With rigid-ion Morse (force field), we obtain for MgZn₄O₅ (R3̄m) ((0001) in-plane biaxial strain of -1%) a strain energy per atom of 2.230 meV atom⁻¹ and an average in-plane stress (σxx + σyy)/2 (tensile > 0) of -4.004 GPa.
Calculations on Ir2Ni2SiGe3 (Pm) (at 12 GPa) with PET-OMat-S (machine-learned potential) yield a mean atomic volume of 13.5 Å3/atom.
With GGA-PBEsol, we obtain for TaNbCN (Pmm2) (+1.2% biaxial strain in the (010) plane) a DOS near EF (about ±0.2 eV) of 0.533 states/eV per atom, an average Fermi velocity of 3.755 10⁵ m/s, a strain energy per atom of 7.194 meV atom⁻¹ and an average in-plane stress (σxx + σyy)/2 (tensile > 0) of 8.478 GPa.
Calculations on ZnSnO3 (R32) with RPBE yield a theoretical energy band gap of 1.28 eV. In experiments on ZnSnO3 (phase not stated), the band gap is 3.5 eV (1e+20 carriers per cm³).
Calculations on Ni₅CuSe₆ (R3̄) with PW91 yield a DOS near EF (about ±0.4 eV) of 0.693 states/eV per atom.
With GGA-PBEsol, we obtain for InScN₂ (P3m1) (under an applied pressure of 6 GPa) a lowest Γ-point phonon frequency excluding acoustic modes (imaginary reported as negative) of 124.5 cm⁻¹ and a ⟨ε∞⟩ of 6.849.
With LDA, we obtain for NbW₂MoSe₈ (Imm2) (remark: doubtful) a DOS near EF (about ±0.4 eV) of 0.278 states/eV per atom.
Calculations on BiVO₄ (P4̄m2) (under an applied pressure of 20 GPa) with GGA-PBE yield a ΔV/V0 of -17.30 %.